{"formula": "silver(I) chloride (AgCl)", "sg": "No. 186", "xc": "GFN1-xTB (tight binding)", "total energy with respect to the NaCl-type structure [meV per atom]": -41.15}
{"formula": "CsCl-type lithium iodide", "xc": "DFT (LDA)", "total energy with respect to the NaCl-type structure [meV per atom]": 291.5}
{"formula": "zinc(II) oxide (ZnO)", "sg": "No. 216", "xc": "DFT-HSE06", "remark": "doubtful: it includes the strain energy of another functional's geometry", "total energy with respect to the NaCl-type structure [meV per atom]": -136.0}